Calculated properties

* Mg2C3 (Pnnm), Br substituting for Mg, 1 in 16: HSE06 hybrid DFT theoretical largest eigenvalue gap in the neighborhood of the Fermi level 1.232 eV, theoretical E_LUMO − E_HOMO 0.683 eV, net spin magnetic moment per cell 1 μ_B, highest spin magnetic moment among all atomic sites 0.156 μ_B
* Zr2Sn3S7Se3 (Cm, No. 8): rVV10 (remark: without LO-TO splitting) maximum zone-center phonon frequency (no LO-TO splitting) 308 cm⁻¹